First-principles data

Q: What does r2SCAN+rVV10 give for rhombohedral KAmS₂ (space group R-3m)?
A: The magnetization M is 1.50 μB/atom.